Computed values

[r²SCAN] GaN(0001), with three Cl for every four top Ga atoms, recoil ejection of Cl from the surface, kick along the outward normal to the Cl atom, which has 1 Cl-Ga bond to the surface and is outermost, 1.05 nm² cell at 0 K: r(Cl–Ga) of the bond to the substrate prior to the kick = 2.18 Å, atoms-in-molecules (AIM) charge on the kicked Cl before the impulse = -0.60 e, mean Bader charge ⟨q_Ga⟩ of its bonding partners before the recoil = 1.60 e
[LAK on r2SCAN geometries] a-In–Ga–Zn–O with cation ratio In:Ga:Zn = 2:1:3, O atom (bonded to 3 In and 1 Ga; 2.83 Å from the defect) at an O vacancy holding one H (charge -1; as H on metal; the missing O was bonded to 2 In, 1 Ga and 1 Zn; nearest metals In at 2.0 Å, In at 2.2 Å, Zn at 2.5 Å, Ga at 3.0 Å and Zn at 3.1 Å) (remark: such values missed their lab check; a learned potential made the glass; metals trap two of the electrons, and in HSE06 such forms are almost never as stable as charge +1; the sign means little, as η is near 1): nuclear quadrupole coupling constant C_Q of ¹⁷O = 3.00 MHz
[RPBE//rev-vdW-DF2] PF₃-precovered (3.0 nm⁻²), Si-terminated Mo₃Si(110) with adsorbed Si₂Cl₆, A = 1.35 nm² (remark: the same calculation in rev-vdW-DF2 missed its lab check on clean surfaces; it binds differently on the clean surface): ΔE_ads relative to the clean surface (positive = weaker adsorption) = -0.28 eV
[DLPNO-CCSD(T)/CBS//B3LYP-D4 plus ωB97M-V/SMD solvation] Si–Si bond oxidation by H₂O₂ in the presence of HCl in water (SiH(SiH₃)F-SiH₃ cluster model of Si), +3 explicit H2O, [preassociated etchant] = 1 M, stepwise oxidation (remark: this method missed its lab check): overall free-energy barrier ΔG‡ (25 °C, largest climb from the reactants or any earlier minimum) = 99.6 kJ/mol, log₁₀(k_TST/s⁻¹) per bond (25 °C, [preassociated etchant] = 1 M) = -4.7
[RPBE] interstitial oxygen at the Σ = 11 (113)[1-10] symmetrical tilt grain boundary in fluorite-type NiSi₂, one segregated atom for every 0.72 nm² of boundary (remark: not checked against measurements; it's nearly two separate defects in one place; the fracture surfaces are metastable; the cut leaves faces that lie above the crystal's plain ones): effect of solute on work of separation, per solute atom, Rice-Wang (positive = cohesion-enhancing, negative = embrittling), ground-state solute site on either fracture surface = -0.58 eV
[r2SCAN+rVV10] bare (0001) β-Si₃N₄, C atom (bonded to 2 F and 2 C; C-F 1.33 Å, C-C 1.57 to 1.58 Å; one of 3 alike) of intact adsorbed octafluorocyclobutane, surface coverage 0.67 nm⁻² (remark: the surface is metastable, as it has a lower form; at best metastable, as a reacted form is lower): vertical distance above the highest heavy atom of the adsorbate-free surface = 2.8 Å
[r2SCAN+rVV10] fully OH-capped Si(111) (1:1 ratio of OH to top-layer Si), etch step (*Si)3Si(OH) + H2O(g) + H2O(g) → (*Si)2Si(OH)2 + *SiH + H2O(g) (H2O breaking the Si-Si back bond, with a second H2O as the proton's relay), in-plane cell area of 1.15 nm² (remark: not checked against measurements): combined adsorption energy E_ads of both molecules in the pre-reaction complex (negative if favourable) = -1.76 eV, energy of reaction for infinitely separated reactants and products = -0.36 eV, net energy change from separated reactants to separated products at the best site located = -0.53 eV, reaction energy before product desorption (relative to isolated reactants) = -1.17 eV
[LAK on r2SCAN geometries] a-In–Ga–Zn–O with cation ratio In:Ga:Zn = 1:2:1, Zn atom (bonded to 5 O at 2.00 to 2.14 Å), no defects, quench #6 (remark: such values missed their lab check; a learned potential made the glass): ⁶⁷Zn NMR quadrupolar coupling parameter C_Q = 23.0 MHz